Hf3Mo2N4Ti3 (C2) / rSCAN (remark: doubtful: it includes the strain energy of another functional's geometry) / energy relative to the composition-weighted average of Ti3MoN2 and Hf3MoN2 in their Imm2 forms: 7.613 meV atom⁻¹